Calculated properties

With HSE06, we obtain for K$_2$PbSeTe (010) (P2$_1$/m) (6.8 Å film) a specific surface energy of 0.21 J/m2.
Calculations on the (101) surface of rutile WO2 (P42/mnm) (9.4 Å film) with PBEsol (remark: doubtful: the cells may differ in a second way, such as a distortion that only some of them made, so their differences needn't come from the stated change) yield a specific surface energy of 1.28 J/m2.
Calculations on AgCo$_2$Sn$_4$ (10-11) (R-3m) (10.7 Å film) with LDA (remark: doubtful: it includes the strain energy of another functional's geometry) yield a specific surface energy of 1.12 J/m2.
Calculations on the (010) surface of MgZn3S4 (Cm) (7.7 Å film) with HSE06 yield a specific surface energy of 0.45 J/m2.